* polar orthorhombic (Pca21) ZrO2 with Ga on 6.25% of the cation sites and compensating vacancies on 1.56% of the O sites, (111) film at +2% biaxial strain, one quasi-random Zr30Ga2O63 cell, lowest unconstrained path found for polarization reversal in 32 formula units: HSE06 on r2SCAN+rVV10 geometries (remark: the saddle is unconfirmed) theoretical band gap (at the transition state) 5.26 eV
* (Li, In) co-doped layered hexagonal ZnO with 25% Li and 25% In on the cation sites, layers held flat, stress-free, one quasi-random Zn24Li12In12O48 cell: r2SCAN+rVV10 (remark: the same calculation in HSE06 missed its lab check) theoretical band gap (counting any defect levels) 0.68 eV
* Dy-doped zinc-blende AlN (25% of cations replaced), stress-free, one quasi-random Al36Dy12N48 cell: HSE06 on r2SCAN+rVV10 geometries (remark: this method missed its lab check; 4f levels left out) theoretical band gap (counting any defect levels) 3.91 eV
* perovskite BaTiO3 with 1 In for Ti and 1 F for O in 8 formula units, lowest arrangement found, stress-free, space group P1: HSE06 on r2SCAN+rVV10 geometries (remark: not checked against measurements) theoretical band gap 3.85 eV
* (Mg, Hf) co-doped layered hexagonal AlN with 16.7% Mg and 16.7% Hf on the cation sites, layers held flat, clamped to the wurtzite phase's (0001) plane at +1% biaxial strain, one quasi-random Al32Mg8Hf8N48 cell: LDA (remark: the same calculation in HSE06 missed its lab check) theoretical band gap (counting any defect levels) 0.79 eV
* B3-type AlN with cation-site occupancies of 12.5% In and 12.5% La, stress-free, one quasi-random Al36In6La6N48 cell: PBEsol (remark: the same calculation in HSE06 missed its lab check) theoretical band gap (counting any defect levels) 1.82 eV
* P-substituted zinc blende Al0.67Sc0.33N (4.17% of anion sites), stress-free, one quasi-random Al32Sc16P2N46 cell: r2SCAN+rVV10 (remark: the same calculation in HSE06 missed its lab check) theoretical band gap (counting any defect levels) 2.55 eV
* (Mg, Si) co-doped layered hexagonal AlN with 8.33% Mg and 8.33% Si on the cation sites, layers held flat, clamped to the wurtzite phase's (0001) plane at -1% biaxial strain, one quasi-random Al40Mg4Si4N48 cell: HSE06 on r2SCAN+rVV10 geometries (remark: this method missed its lab check) theoretical band gap (counting any defect levels) 4.62 eV
* Zn/Zr co-substituted wurtzite GaN with cation-site fractions of 16.7% Zn and 16.7% Zr, (0001) film at +2% biaxial strain, one quasi-random Ga32Zn8Zr8N48 cell, lowest unconstrained path found for polarization reversal in 48 formula units: HSE06 on r2SCAN+rVV10 geometries theoretical band gap (at the transition state) 2.44 eV
* vacancy-compensated Ba-doped Pca2₁ Hf0.5Zr0.5O2, Ba on 3.12% of cation sites and vacancies on 1.56% of O sites, clamped to the polar phase's (001) plane at 0% biaxial strain, in its own lowest orientation, one quasi-random Zr16Hf15BaO63 cell: LDA (remark: not checked against measurements) theoretical band gap (counting any defect levels) 3.80 eV
* perovskite-type CaTiO3 containing 4 K on Ca sites and 4 Nb on Ti sites per 8 formula units, one quasi-random cell, stress-free, space group P1: HSE06 on r2SCAN+rVV10 geometries (remark: not checked against measurements) theoretical band gap 3.36 eV
* Al:ZrO2 in the antipolar Pbca phase with 6.25% cation-site substitution and compensating vacancies on 1.56% of the O sublattice, dopants filling adjacent polar-phase (010) cation planes in turn, stress-free, Zr30Al2O63 cell: r²SCAN (remark: not checked against measurements) theoretical band gap (counting any defect levels) 4.13 eV
* tetragonal (P42/nmc) Hf0.5Zr0.5O2 with S on 1.56% of the anion sites, stress-free, one quasi-random Hf16Zr16O63S cell: r2SCAN+rVV10 (remark: not checked against measurements) theoretical band gap (counting any defect levels) 4.07 eV
* La/P co-substituted Pca2₁ Hf0.5Zr0.5O2 (La on 3.12% of cation sites, P on 3.12% of cation sites), stress-free, one quasi-random Hf15Zr15LaPO64 cell, uniform polarization reversal with oxygen crossing the cation planes, through Pbcm: HSE06 on r2SCAN+rVV10 geometries theoretical band gap (at the transition state) 5.36 eV
* polar orthorhombic (Pca21) Hf0.5Zr0.5O2 with Ti on 12.5% of the cation sites, (001) film at -2% biaxial strain, one quasi-random Hf14Zr14Ti4O64 cell: HSE06 on r2SCAN+rVV10 geometries (remark: not checked against measurements) theoretical band gap (counting any defect levels) 4.66 eV
* Ca/Zr co-substituted wurtzite AlN with cation-site fractions of 8.33% Ca and 8.33% Zr, (0001) film at 0% biaxial strain, one quasi-random Al40Ca4Zr4N48 cell, lowest unconstrained path found for polarization reversal in 48 formula units: HSE06 on r2SCAN+rVV10 geometries theoretical band gap (at the transition state) 3.24 eV
* wurtzite GaN with Ca on 16.7% of the cation sites and Hf on 16.7% of the cation sites, (0001) film at -2% biaxial strain, one quasi-random Ga32Ca8Hf8N48 cell, lowest unconstrained path found for polarization reversal in 48 formula units: HSE06 on r2SCAN+rVV10 geometries theoretical band gap (at the transition state) 2.65 eV
* perovskite phase of KNbO3, (111) film at -2% biaxial strain, space group R3m: HSE06 on r2SCAN+rVV10 geometries (remark: not checked against measurements) theoretical band gap 3.45 eV
* vacancy-compensated Al-doped Pca2₁ Hf0.25Zr0.75O2, Al on 6.25% of cation sites and vacancies on 1.56% of O sites, stress-free, one quasi-random Zr23Hf7Al2O63 cell: HSE06 on r2SCAN+rVV10 geometries (remark: not checked against measurements) theoretical band gap (counting any defect levels) 5.17 eV
* polar orthorhombic (Pca21) HfO2 with Gd on 12.5% of the cation sites and compensating vacancies on 3.12% of the O sites, (001) film at -2% biaxial strain, one quasi-random Hf28Gd4O62 cell, uniform polarization reversal with the polar and spacer layers swapping roles: HSE06 on r2SCAN+rVV10 geometries (remark: includes an atom's hop to another site; 4f levels left out) theoretical band gap (at the transition state) 5.31 eV
* polar orthorhombic Pca21 phase of Hf0.5Zr0.5O2 with selenium on 1.56% of the anion sites, stress-free, one quasi-random Hf16Zr16O63Se cell, uniform polarization reversal through the tetragonal structure: HSE06 on r2SCAN+rVV10 geometries (remark: the tetragonal structure is distorted) theoretical band gap (at the transition state) 4.40 eV
* Sc/P co-substituted Pca2₁ Hf0.5Zr0.5O2 (Sc on 6.25% of cation sites, P on 6.25% of cation sites), stress-free, one quasi-random Hf14Zr14Sc2P2O64 cell: r2SCAN+rVV10 (remark: not checked against measurements) theoretical band gap (counting any defect levels) 4.25 eV
* ZrSSe/SnS2 heterobilayer (top/bottom) in AbC/BaC stacking, upper layer S-Zr-Se bottom to top, sites lettered from the bottom, anions in capitals, strained to a common lattice: HSE06 on r2SCAN+rVV10 geometries (remark: not checked against measurements) theoretical band gap 1.31 eV